First-principles data

| Compound | Method | Linear dichroism of the C K edge [Mb] | Depth of the C K edge's first peak under the conduction band by the Bethe-Salpeter equation [eV] |
|---|---|---|---|
| alpha-CF<sub>4</sub> | BSE on r2SCAN | 1.40 | 6.1 |